Simulation summary

## two-atom system of uncharged H and Kr in free space, lowest electronic state found, the interaction energy over the bare nuclei's repulsion
scalar-relativistic r2SCAN results
remark: not checked against measurements
V(r)/[Z₁Z₂e²/(4πε₀r)] at a separation of 0.25 Å: 0.226
V(r)/[Z₁Z₂e²/(4πε₀r)] at a separation of 0.3 Å: 0.182
V(r)/[Z₁Z₂e²/(4πε₀r)] at a separation of 0.35 Å: 0.151
V(r)/[Z₁Z₂e²/(4πε₀r)] at a separation of 0.4 Å: 0.128
V(r)/[Z₁Z₂e²/(4πε₀r)] at a separation of 0.45 Å: 0.109
V(r)/[Z₁Z₂e²/(4πε₀r)] at a separation of 0.5 Å: 0.0930

## HfO2(-111) (monoclinic, hydroxylated, 2.3 terminal OH nm⁻² + 2.3 bridging OH nm⁻²), Ru atom (bonded to 10 C) of intact adsorbed (2,4-dimethylpentadienyl)(ethylcyclopentadienyl)ruthenium, coverage 0.76 per nm²
PBEsol ΔSCF on r2SCAN+rVV10 geometries results
remark: its lab check passed, but had no case like this; its calibration, in a metal, may not carry over; less sure for a transition metal in a compound
Ru 3d5/2 XPS binding energy referred to the vacuum level of the surface before adsorption and calibrated to a single measured peak: 285.49 eV

## amorphous Si3N4, surface groups: 4.3 NH2/nm² + 4.3 NH/nm², reaction [C5H7O2]* + Hf(NO3)4 → NO3* + [C5H7O2]Hf(NO3)3 at a full inhibitor layer of acetylacetone (enol) (bound by Hacac + NH2* → C5H7O2* + NH3; 3.4 per nm²), less one molecule per cell,, 1.16 nm² cell, gas at 10 Pa
transition-state theory on HSE06-D3(BJ)//r2SCAN+rVV10 results
remark: not checked against measurements; from a constrained structure, not a true saddle; its edge-sharing tetrahedra may be unusually reactive; one patch of a glass that a learned potential made; the slab has a lower form; with estimated vibrations
decadic logarithm of the rate coefficient in s⁻¹ for reaction out of the adsorbed state at 250 °C: -15.0

## oxygen vacancy (V_O) in amorphous indium gallium zinc oxide with In:Ga:Zn = 5:1:6
HSE06 (relaxed in HSE06) results
remark: a learned potential made the glass; not checked against measurements
std. dev. over sites of the lowest single-hop barrier for the vacancy to move, charge +2: 0.23 eV

## IGZO (P2/m), substitutional N impurity at the O site neighboring a H interstitial, Ga and Zn ordered in rows, charge 0, Cs symmetry
r2SCAN results
H···O distance from the defect H atom to the nearest acceptor it points toward: 2.049 angstrom
nitrogen–hydrogen bond distance in the defect center: 1.013 angstrom
total spin moment m_spin: 0 Bohr magnetons

## RhF3 (R-3c)
RPBE//rev-vdW-DF2 results
remark: not checked against measurements
ΔGf(200 °C) from Rh(s) and F2(g, 1 bar), harmonic approximation: -1.081 eV/atom
ΔGf(300 °C) from Rh(s) and F2(g, 1 bar), harmonic approximation: -1.017 eV/atom
ΔGf(400 °C) from Rh(s) and F2(g, 1 bar), harmonic approximation: -0.954 eV/atom

## a-Al2O3 with a surface OH coverage of 7.2 per nm², reaction O-H* + WCl5 → O-WCl4* + HCl at a full inhibitor layer of aniline (bound by aniline + OH* → C6H6N* + H2O; 4.5 per nm²), less one molecule per cell,, 1.11 nm² cell
optB88-vdW//r2SCAN+rVV10 results
remark: not checked against measurements; a surface atom is drawn up, over an unknown barrier; an unconfirmed saddle; one patch of a glass that a learned potential made; the slab has a lower form
apparent activation energy relative to the separated reactants: 0.94 eV
activation barrier relative to the adsorbed state: 1.76 eV
shift of the transition-state energy by the inhibitor, inhibited less uninhibited surface, each at its best site: 2.35 eV

## silicon carbide (F-43m), substitutional Sc on the Si sublattice at an anti-phase boundary on (110), after sliding sideways from the ideal structure, charge -1
HSE06 on r2SCAN geometries results
remark: not checked against measurements; the reference site may not be converged
segregation energy at the site closest to the fault plane (negative = bound): 0.778 eV
E_seg at the most stable site near the fault, negative for binding: -0.450 eV

## HNEtMe adsorbed on hydroxylated monoclinic ZrO2(-111), with 4.5 bridging OH per nm², coverage 0.75 per nm², intact
ωB97M-V//r2SCAN+rVV10 results
remark: not checked against measurements
adsorption energy, defined as E(adsorbate/surface) − E(surface) − E(free adsorbate): -1.44 eV

## near-interface oxygen vacancy at the Al2O3/In0.5Ga0.5As(001) interface with cation termination, 2.0 Å into the amorphous Al2O3 from interface 1, the upper cation-terminated (001) face of In0.5Ga0.5As against Al2O3, total charge +1, reaction: H in the O vacancy → the vacancy + H on a nearby anion
r2SCAN + transition-state theory with a kT/h prefactor results
remark: one path at one site in one model; the reactants have a lower arrangement; not checked against measurements
log10 kf (kf in s⁻¹, ZPE-corrected) at 125 °C: 5.0
log10 kf (kf in s⁻¹, ZPE-corrected) at 400 °C: 8.4

## hydrogen interstitial defect in a-In-Zn-O, In/Zn = 1/5, mean over sites, Fermi level at the conduction band minimum, against ½H2
DD-PBE0 results
remark: a learned potential made the glass; not checked against measurements
charged-state formation energy (q = +1): -0.55 eV
defect formation energy for q = -1, with only the hydride counted at q = -1: 0.79 eV

## polar o-HfO2 with 6.25% of the cations replaced by Ce, (001) film at -1% biaxial strain, one quasi-random Hf30Ce2O64 cell, uniform polarization reversal with the polar and spacer layers swapping roles
r2SCAN+rVV10 results
remark: this method missed its lab check; real films switch at far lower fields
forward intrinsic coercive field (maximum-slope estimate from the switching path): 17.3 MV/cm
intrinsic Ec from the steepest slope of the path (backward): 17.4 MV/cm

## gaseous Mo(NtBu)2, name: bis(tert-butylimido)molybdenum
PBE0-D3(BJ)//ωB97X-D3(BJ) results
remark: the singlet is spin-contaminated, so the true gap may differ much; a ground state's spin is unsure
electronic energy difference (singlet minus triplet): 0.08 eV

## decomposition of SiIN(CH3)2* into N(CH3)2* + SiI* on the Si-terminated (021) facet of TiSi2 in the C49 structure (cell axes a < c < b)
harmonic transition-state theory on rev-vdW-DF2 results
remark: this method missed its lab check on barriers
log10(k1/s⁻¹), forward step, T = 200 °C: 10.7
log10(k1/s⁻¹), forward step, T = 300 °C: 11.1
log10(k1/s⁻¹), forward step, T = 400 °C: 11.5
common logarithm of the rate constant of the back reaction in s⁻¹ per site, at 300 °C and unit coverages: 7.3

## hcp Ru (10-13)[1-210] symmetrical tilt grain boundary containing Mn, 1.5 solute atoms per nm²
RPBE results
remark: the same calculation in r2SCAN missed its lab check
segregation energy at the most favorable segregation site, referenced to the lowest-energy bulk Ru site (negative means segregation is favorable): -0.24 eV

## aqueous conversion of [MoO2(OH)2(H2O)] (distorted trigonal bipyramidal, singlet) to [MoO2(OH)2] (tetrahedral, singlet), balanced by liquid water
PBE0-D3(BJ)/SMD//B3LYP-D4 with no outer waters results
remark: not checked against measurements
standard-state Gibbs free energy change (25 °C): -9.2 kJ/mol

## gaseous TaCl4(OtBu), name: (tert-butoxo)tetrachlorotantalum
ωB97X-D3(BJ) results
zero-point energy correction: 3.590 eV

## dissociative ionization of gaseous CH3CCl3 into CCl3CH2 + H⁺ + 2 e⁻ by electron impact, parent molecule: 1,1,1-trichloroethane
CCSD(T)//ωB97X-D3(BJ) results
0 K thermochemical threshold energy: 18.00 eV

## dissociative ionization of gaseous ZrF(OH) into Zr(OH) + F⁺ + 2 e⁻ by electron impact
ωB97M-V//ωB97X-D3(BJ) results
remark: not checked against measurements; a ground state's spin is unsure
0 K thermochemical threshold energy: 24.00 eV

## α-cristobalite SiO2(101) slab with single (Q3) silanols at a coverage of 4.9 nm⁻², C atom (in C6H20HfN3O3Zr; bonded to 3 H and N; one of 6 alike) of the adsorbed product of the step Zr-O-H* + Hf(NMe2)4 → Zr-O-Hf(NMe2)3* + HNMe2 (earlier: ZrCl4 binds at O-H and loses Cl as HCl, then H2O replaces the grafted group's Cl with OH, releasing HCl (three times)), coverage 0.61 per nm²
r2SCAN ΔSCF on r2SCAN+rVV10 geometries results
remark: not checked against measurements; the product may have lower forms
core-level shift (CLS) of C 1s referenced to the C atom with 3 H and one N as nearest neighbors in an isolated Hf(NMe2)4 molecule: -0.24 eV
initial-state contribution to the C 1s core-level shift relative to C bonded to 3 H and N in gas-phase Hf(NMe2)4: 0.40 eV
ΔBE_final-state(C 1s) vs. C bonded to 3 H and N in Hf(NMe2)4(g): -0.64 eV

## cleavage of Ti(CH3)F3* into TiF3* and CH3* on γ-TiAl(110) terminated by Al
rev-vdW-DF2 results
remark: this method puts whole depositions too far uphill
ΔE_rxn (species adsorbed separately): 0.68 eV

## loss of Cl⁻ from HfCl4 on gas-phase electron attachment to leave neutral HfCl3
B2GP-PLYP-D3(BJ)//ωB97X-D3(BJ) results
remark: not checked against measurements
0 K thermochemical threshold energy: 1.74 eV

## Br2 adsorbed on Ir(111), with a quarter layer of O in fcc hollows (2×2), coverage 0.98 per nm², reacted: split into 2 × Br (on Ir), 1 Br-Br bond opened
rev-vdW-DF2 results
remark: not checked against measurements; other products may be lower
reactive adsorption energy from the gas (negative if exothermic): -2.86 eV

## the gas-phase dissociative ionization e⁻ + GeMe3(OPh) → GeMe2(OPh) + CH3⁺ + 2 e⁻
B2GP-PLYP-D3(BJ)//ωB97X-D3(BJ) results
remark: not checked against measurements
0 K thermochemical threshold energy: 13.15 eV

## gaseous SiH2Br⁻, singlet, anion of: bromosilyl radical
ωB97X-D3(BJ) results
zero-point energy correction: 0.410 eV

## clean Pt(111) surface, reaction hexyne → C6H9* + H* (by C-H scission; hexyne = 3-hexyne), 1.07 nm² cell
optB88-vdW//r2SCAN+rVV10 results
remark: r2SCAN+rVV10 missed its lab check on barriers; its electronic state is in doubt
activation barrier relative to the adsorbed state: 1.02 eV
apparent activation energy relative to the separated reactants: -1.77 eV

## Ga-doped wurtzite Al0.83Sc0.17N with Ga on 8.33% of cation sites, stress-free, one quasi-random Al36Sc8Ga4N48 cell
PBEsol results
lattice parameter a: 3.191 angstrom
unit-cell parameter c: 5.024 angstrom

## ZrIrSn (P-62c), r2SCAN structure
r2SCAN + SOC results
Fermi velocity averaged over the Fermi surface: 2.35 ×10⁵ m/s

## the gas-phase dissociative ionization e⁻ + ReO2Cl → ReO2 + Cl⁺ + 2 e⁻
PBE0-D3(BJ)//ωB97X-D3(BJ) results
remark: not checked against measurements
0 K thermochemical threshold energy: 17.64 eV

## beta-molybdenum disilicide, substitutional F impurity at the Si site
r2SCAN with HSE06 band edges + a hydrogenic model with r2SCAN's band mass results
remark: an unsure finite-size correction; a less sure level; this method missed its lab check
(−1/−2) charge transition level above the VBM: 0.01 eV
(−1/−2) charge transition level below the CBM: 0.53 eV

## SiH4 on Si-terminated CoSi2(111) with 3.6 preadsorbed CO per nm², 1.12 nm² cell
r2SCAN+rVV10//rev-vdW-DF2 results
remark: the same calculation in rev-vdW-DF2 missed its lab check on clean surfaces
energy of adsorption (negative = exothermic): -0.27 eV
adsorption energy difference from the bare surface (positive if weaker): -0.07 eV

## Cu2O(100) with 5.6 bridging OH per nm² (a model of copper's native oxide), reaction Ru(dmpd)2 → C14H21Ru* + H* (by C-H scission; Ru(dmpd)2 = bis(2,4-dimethylpentadienyl)ruthenium), 1.43 nm² cell, gas at 10 Pa
transition-state theory on optB88-vdW//r2SCAN+rVV10 results
remark: r2SCAN+rVV10 missed its lab check on sticking probabilities; a by-product's leaving isn't counted; the product can fall back, so it assumes a further step that takes 1 s; with estimated vibrations
log10(net TOF / s⁻¹) at 150 °C, without competing reactions: -17.6
log10(net TOF / s⁻¹) at 250 °C, without competing reactions: -16.9
log10(net TOF / s⁻¹) at 350 °C, without competing reactions: -16.4
log10(net TOF / s⁻¹) at 450 °C, without competing reactions: -16.1